Computed values

In$_5$Ga$_3$As$_8$ (P3m1, trigonal), Cd substitutional on Ga, substituted fraction x = 1/6 | r2SCAN | lattice constant a 8.393 Å | lattice constant c 6.950 Å | mean distance from the doped site to its 4 nearest neighbours 2.618 Å | change in volume per atom 1.089 %